First-principles data

When InGa2AlP2As2 [Pm] is calculated with rev-vdW-DF2, the enthalpy of mixing ΔH_mix from the Pm end members Ga3AlP2As2 and In3AlP2As2 is 20.47 meV atom⁻¹.
When In2GaAlP2As2 [Pm] is calculated with GGA-PBE, the enthalpy of mixing ΔH_mix from the Pm end members Ga3AlP2As2 and In3AlP2As2 is 6.346 meV atom⁻¹.